Calculated properties

Q: What does hybrid DFT (HSE06) give for Ba2Sc2Au2Te5Se (Pm)?
A: The energy of mixing from BaScAuTe3 and BaScAuSe3 in the P21/m structure is 5.043 meV/atom.